DFT results

Compound  Space group  System  Method  Remark  Result
the reaction CHNH2* → CNH2* + H* on Mo(110)  -  -  rev-vdW-DF2  -  stretched C-H bond length in the TS geometry (bond breaking) 1.61 Å; transition-state imaginary-mode wavenumber with immobile slab atoms, sign dropped 873 cm-1; Q$_{ads}$^TS (Bader, net) -0.85 e; ZPE difference between transition state and initial state -0.12 eV
Al3 Ti1  I4/mmm, tetragonal  Pd diffusion via vacancies, replacing aluminum, with an aluminum-site vacancy as its partner  RPBE on r²SCAN geometries  not checked against measurements; the host rearranges differently round the pair and the lone vacancy  vacancy–solute binding energy, positive for attraction 0.31 eV
the gas-phase protolysis IrCp(CO)2 + HI → IrI(CO)2 + CpH  -  -  ωB97M-V//ωB97X-D3(BJ)  this method missed its lab check on activation energies  ΔH‡ (298 K, singlet path, vs. separated reactants) 116.6 kJ/mol
clean tungsten (110) surface  -  reaction Mo(NMe2)4 → Mo(NMe2)3* + NMe2* (Mo(NMe2)4 = tetrakis(dimethylamido)molybdenum) at a full inhibitor layer of butanethiol (bound by BuSH → C4H9* + S* + ½ H2; 2.7 per nm²), 1.48 nm² of surface per supercell  r²SCAN+rVV10  an unconfirmed saddle; the inhibitors move aside, over an unknown barrier  QTAIM charge of the reacting Mo atom at the transition state 1.79 e; QTAIM charge of the reacting N atom at the transition state -1.17 e
indium atom replacing tungsten in a free-standing 2H-WS$_2$ monolayer  -  -  r²SCAN+rVV10  -  preferred charge state when the Fermi level lies at the middle of the band gap 0.00 e
restructured, hydroxylated h-La$_2$O$_3$(0001) surface bearing OH, after OH-to-Cl exchange at 7.5 sites per nm²  -  removal of one surface atom as LaCl3(g), periodic surface cell, 1.20 nm² in area  rev-vdW-DF2//r²SCAN+rVV10  not checked against measurements; a rebuilt layer, which a real surface needn't reach; an upper bound  lowest-energy removal cost among the sites examined, any ligands taken off the surface 5.17 eV
Te1 Zn1  -  Ta at the Zn position  r²SCAN+rVV10  the spin is unsure  on-site magnetic moment of Ta in the 0 charge state, integrated over the PAW sphere 1.66 Bohr magnetons; on-site magnetic moment of Ta in the -1 charge state, integrated over the PAW sphere 1.21 Bohr magnetons
CN-covered Ni/Si-terminated NiSi(010) (b < a < c setting)  -  slab area 1.16 × 10⁻¹⁴ cm² per cell  r²SCAN+rVV10//rev-vdW-DF2  not checked against measurements; the surface itself rearranges  average formation energy ΔE$_{form}$ per adsorbed species at 3.5 adsorbates/nm², with gaseous CH$_4$, NH$_3$ and H$_2$ as references 2.23 eV
gaseous Zr(NMe2)(OH)3  -  name: (dimethylamido)trihydroxozirconium  binary-encounter-Bethe (BEB) theory on Hartree-Fock orbitals with an ωB97M-V threshold  not checked against measurements; Hartree-Fock's electronic state may differ from DFT's  total electron-impact ionization cross section at 70 eV 16.9 Å²; total electron-impact ionization cross section at 100 eV 16.9 Å²; total electron-impact ionization cross section at 200 eV 14.0 Å²; total electron-impact ionization cross section at 500 eV 8.53 Å²; total electron-impact ionization cross section at 1000 eV 5.24 Å²
gas-phase dissociation MoEt → Mo + C2H5  -  -  B2GP-PLYP-D3(BJ)//ωB97X-D3(BJ)  not checked against measurements  bond cleavage energy at 0 K 1.92 eV
Cl⁻ formation from gaseous GeCl$_2$(PH$_3$) by electron-induced ion-pair dissociation, leaving GeCl(PH$_3$)⁺  -  -  CCSD(T)//ωB97X-D3(BJ)  not checked against measurements  reaction threshold energy from thermochemistry at 0 K 6.97 eV
HN(CH3)2 adsorbed on Co(0001)  -  -  detailed balance with unit sticking on rev-vdW-DF2  this method missed its lab check on binding energies  log10 of the thermal desorption rate constant k$_{des}$ in s⁻¹ at 200 °C 6.1; log10 of the thermal desorption rate constant k$_{des}$ in s⁻¹ at 300 °C 7.9; log10 of the thermal desorption rate constant k$_{des}$ in s⁻¹ at 400 °C 9.2